Computed values

HSE06+D3(BJ) predicts that TiReS₃Se (P3m1) has a V/N of 17.6 Å3/atom.